Calculated properties

## interstitial Ag in amorphous HfSiO4, q = -1, midgap Fermi level, mean over the most stable site in each supercell
DD-PBE0 on r2SCAN geometries results
remark: not checked against measurements; a learned potential made the glass
solution energy relative to a free Ag atom: 1.09 eV

## extra Pt atom in organosilicate glass (SiCOH), CH2 bridge fraction 25%, q = -1, midgap Fermi level, mean over the most stable site in each supercell
r2SCAN+rVV10 on r2SCAN geometries results
remark: not checked against measurements; the glass is a bond-switching model
E_sol (ref. bulk Pt): 4.16 eV
solution energy relative to a free Pt atom: -1.95 eV

## ditungsten carbide (P-31m, trigonal), yttrium-for-tungsten substitution
optB86b-vdW on r2SCAN geometries results
remark: not checked against measurements
solution energy of Y relative to bulk Y and bulk W: 0.09 eV

## Ti3SiC2 (P63/mmc), Os on C's site
DFT (r2SCAN) results
remark: not checked against measurements
Os impurity formation energy, referenced to bulk Os and diamond: 6.53 eV

## tungsten carbide (P-6m2, hexagonal), zinc-for-tungsten substitution, chemical potentials bounded by the elemental phases or spontaneous vacancy formation, competing compounds not considered
DFT (r2SCAN) results
remark: not checked against measurements
solution energy of Zn under W-rich conditions, relative to bulk Zn: 4.81 eV
solution energy of Zn under C-rich conditions, relative to bulk Zn: 4.35 eV

## OsAl (Pm-3m), Cu on Al's site
DFT (r2SCAN) results
remark: not checked against measurements
solution energy of Cu relative to bulk Cu and bulk Al: 2.17 eV

## extra Co atom in amorphous SiOₓ with x = 1.5, q = +2, midgap Fermi level, mean over the most stable site in each supercell
PBEsol on r2SCAN geometries results
remark: not checked against measurements; the glass is a bond-switching model; this method may prefer other sites
E_sol (ref. bulk Co): 5.28 eV
solution energy relative to a free Co atom: -0.55 eV

## vanadium aluminum carbide (P6_3/mmc, hexagonal), beryllium-for-carbon substitution
optB86b-vdW on r2SCAN geometries results
remark: not checked against measurements
Be impurity formation energy, referenced to bulk Be and diamond: 3.20 eV

## TaC (Fm-3m), P trapped at a vacancy of C, P next to 6 Ta, including the vacancy's formation, P taken from P2 gas, removed C referred to the pure element
r2SCAN+rVV10 on rescaled r2SCAN geometries results
remark: not checked against measurements
solution energy without ZPE correction: 1.06 eV
solution energy E_sol with r²SCAN ZPE: 1.11 eV

## Hf2Si2O5N2 (amorphous), one triplet O2 molecule, energetically preferred site in one glass model, centered 2.63 Å from the nearest atom of the unperturbed network, closest approach O–O at 2.66 Å
r2SCAN+rVV10 results
remark: not checked against measurements; a learned potential made the glass; the search can miss sites where the gas takes an electron or reacts
solution energy (relative to the free gas, negative if bound): -0.09 eV
ZPE correction to E_sol: 0.04 eV

## RuAl (Pm-3m), Y on Ru's site, rich limits set by the pure elements or spontaneous vacancies, ignoring other compounds
RPBE on r2SCAN geometries results
remark: not checked against measurements
solution energy of Y under Ru-rich conditions, relative to bulk Y: 1.49 eV
solution energy of Y under Al-rich conditions, relative to bulk Y: 0.22 eV

## AuAl2 (Fm-3m), Zr on Al's site, rich limits set by the pure elements or spontaneous vacancies, ignoring other compounds
optB86b-vdW on r2SCAN geometries results
remark: not checked against measurements
solution energy of Zr under Au-rich conditions, relative to bulk Zr: 0.02 eV
solution energy of Zr under Al-rich conditions, relative to bulk Zr: 0.68 eV

## ZrB2 (P6/mmm), Y on Zr's site, rich limits set by the pure elements or spontaneous vacancies, ignoring other compounds
PBEsol on r2SCAN geometries results
remark: not checked against measurements; may not be converged with the cell's size
solution energy of Y under Zr-rich conditions, relative to bulk Y: 1.22 eV
solution energy of Y under B-rich conditions, relative to bulk Y: -2.02 eV

## pentatitanium trisilicide (P6_3/mcm, hexagonal), chromium-for-titanium substitution, most stable of the symmetry-inequivalent sites
DFT (r2SCAN) results
remark: not checked against measurements
solution energy of Cr relative to bulk Cr and bulk Ti: 0.74 eV

## interstitial Rh in amorphous Zr2Al2O7, q = 0, average of the lowest-energy sites of the cells
HSE06 on r2SCAN geometries results
remark: not checked against measurements; a learned potential made the glass
solution energy relative to a free Rh atom: -1.67 eV

## interstitial In in amorphous LaAlO3, q = +2, midgap Fermi level, mean over the most stable site in each supercell
DFT (r2SCAN) results
remark: not checked against measurements; a learned potential made the glass
E_sol (ref. bulk In): 1.50 eV
solution energy relative to a free In atom: -0.90 eV

## tungsten disilicide (I4/mmm, tetragonal), calcium-for-tungsten substitution
optB86b-vdW on r2SCAN geometries results
remark: not checked against measurements; may not be converged with the cell's size
solution energy of Ca relative to bulk Ca and bulk W: 3.32 eV

## Ta5N6 (P6_3/mcm, hexagonal), tungsten-for-tantalum substitution, most stable of the symmetry-inequivalent sites
DFT (r2SCAN) results
remark: not checked against measurements; the ideal crystal is unstable in this method
solution energy of W relative to bulk W and bulk Ta: 1.99 eV

## diniobium nitride (P-31m, trigonal), chromium-for-niobium substitution
RPBE on r2SCAN geometries results
remark: not checked against measurements
solution energy of Cr relative to bulk Cr and bulk Nb: 1.39 eV

## As2Se3 (amorphous), one HF molecule, site of lowest insertion energy in one supercell, nearest atom of the unperturbed glass 2.72 Å from its center, tightest contact H–Se 2.17 Å
rev-vdW-DF2 on r2SCAN+rVV10 geometries results
remark: not checked against measurements; a learned potential made the glass
solution energy (relative to the free gas, negative if bound): -0.45 eV

## Sc2O3 (amorphous), one Kr atom, site of lowest insertion energy in one supercell, nearest atom of the unperturbed glass 0.98 Å from its center, tightest contact Kr–O 2.66 Å
r2SCAN+rVV10 results
remark: not checked against measurements; a learned potential made the glass; bonds of the glass change
solution energy (relative to the free gas, negative if bound): 2.66 eV
ZPE correction to E_sol: 0.03 eV

## interstitial Ta in amorphous Si3N4, q = +2, midgap Fermi level, mean over the most stable site in each supercell
DFT (r2SCAN) results
remark: not checked against measurements; a learned potential made the glass; the guest binds to a flaw of the glass in some cells
E_sol (ref. bulk Ta): 2.12 eV
solution energy relative to a free Ta atom: -5.80 eV

## TaN (P-62m), Zn on Ta's site, the lowest of the inequivalent sites, rich limits set by the pure elements or spontaneous vacancies, ignoring other compounds
PBEsol on r2SCAN geometries results
remark: not checked against measurements; may not be converged with the cell's size
solution energy of Zn under Ta-rich conditions, relative to bulk Zn: 3.04 eV
solution energy of Zn under N-rich conditions, relative to bulk Zn: 0.35 eV

## interstitial Sr in amorphous Si2N2O, q = 0, average of the lowest-energy sites of the cells
r2SCAN+rVV10 on r2SCAN geometries results
remark: not checked against measurements; a learned potential made the glass; the guest binds to a flaw of the glass in some cells; the glass settled further in some cells
E_sol (ref. bulk Sr): -2.26 eV
solution energy relative to a free Sr atom: -4.24 eV